trigonal SrSn2Te3 in P-3m1, trigonal | PET-OMat-S (machine-learned potential) | C44 34.56 GPa | ν_VRH 0.249 | longitudinal sound speed in the polycrystalline material 3.418 km/s | polycrystalline shear wave velocity 1.975 km/s | θ_D from elastic constants 199.7 K
rhombohedral CdZn3Pb2O8 in R-3m, rhombohedral | DFT (PBEsol) | C44 29.98 GPa | ν_VRH 0.390 | longitudinal sound speed in the polycrystalline material 4.859 km/s | polycrystalline shear wave velocity 2.061 km/s | θ_D from elastic constants 297.0 K
MnRuPtAl in F-43m | HSE06 hybrid DFT | C44 125.2 GPa | maximum atom-resolved spin moment 4.189 μB | ν_VRH 0.266 | longitudinal sound speed in the polycrystalline material 5.510 km/s | polycrystalline shear wave velocity 3.109 km/s | θ_D from elastic constants 427.2 K
ZnVF6 in P312 | MACE-MPA-0 (machine-learned potential) | C44 25.64 GPa | ν_VRH 0.298 | longitudinal sound speed in the polycrystalline material 4.688 km/s | polycrystalline shear wave velocity 2.513 km/s | θ_D from elastic constants 357.3 K
rhombohedral CaBi2ZrO6 in R-3, rhombohedral | MACE-MPA-0 (machine-learned potential) | C44 42.54 GPa | ν_VRH 0.276 | longitudinal sound speed in the polycrystalline material 4.677 km/s | polycrystalline shear wave velocity 2.599 km/s | θ_D from elastic constants 342.7 K
rhombohedral ordered Sn0.3Ge0.3Si0.4 in R3m, rhombohedral | PET-OMat-S (machine-learned potential) | C44 32.02 GPa | ν_VRH 0.239 | theoretical Vickers hardness (H_v, empirical model) 5.325 GPa | longitudinal sound speed in the polycrystalline material 4.824 km/s | polycrystalline shear wave velocity 2.826 km/s | θ_D from elastic constants 315.7 K
tetragonal Zn5S2SeTe2 in I-4m2, tetragonal | Stillinger-Weber (force field) | C44 36.25 GPa | ν_VRH 0.329 | longitudinal sound speed in the polycrystalline material 5.093 km/s | polycrystalline shear wave velocity 2.570 km/s | θ_D from elastic constants 297.4 K
tetragonal Al2SiSe in I-42d, tetragonal | PET-OMAD-S (machine-learned potential) | C44 38.37 GPa | ν_VRH 0.285 | longitudinal sound speed in the polycrystalline material 5.986 km/s | polycrystalline shear wave velocity 3.283 km/s | θ_D from elastic constants 381.7 K